Crystal  Symmetry  System  Theory  Donor ionisation energy (EC − ED) [eV]  EA − EV [eV]  Distance of the deepest charge transition level from the closer band edge [eV]
AgMg2GaTe4  I-42m  interstitial S  r2SCAN+rVV10, against HSE06's band edges  1.96  1.77  0.41